GGA-PBEsol predicts that CuAl3 (space group P6_3/mmc) has a calculated bandgap of 0.00 eV.

LDA gives MoPtNiAl3 (space group Amm2) (+2.4% uniaxial strain along [100], other dimensions held) a calculated bandgap of 0.00 eV.